Simulation summary

Compound	Symmetry	Method	Number of electrons in occupied 5d states per Hg atom	Occupied Hg 5d band center relative to the Fermi level [eV]	Number of electrons in occupied 4s states per Ge atom	Occupied Ge 4s band center relative to the Fermi level [eV]	Number of electrons in occupied 4p states per Ge atom	Number of electrons in occupied 3p states per S atom
HgGeS	Pmmn	r²SCAN+rVV10	10	-6.97	1.8	-7.56	2.1	4.5